Calculated properties

Crystal; Space group; System; Theory; Remark; Substitution energy [eV]
PtTe; R3̄m, no. 166; Ta on the Pt site, substituted fraction x = 1/14; OFR2; doubtful: it includes the strain energy of another functional's geometry; 0.4
Sc2BiS; R-3m; Se substituting for S, 1 in 7; r2SCAN; -; 0.5